Computed values

| crystal | symmetry | method | remark | mixing energy relative to BaSrTi2O6 and BaCaTi2O6 in the Cm structure [meV atom⁻¹] |
|---|---|---|---|---|
| orthorhombic Ba2SrCaTi4O12 | No. 44 | HSEsol | doubtful: it includes the strain energy of another functional's geometry | 0.771 |